Calculated properties

a-Al0.7Ta0.3O1.8 on gallium nitride
functional: r2SCAN with hybrid band edges
remark: a learned potential made the glass
hole barrier: 1.295 eV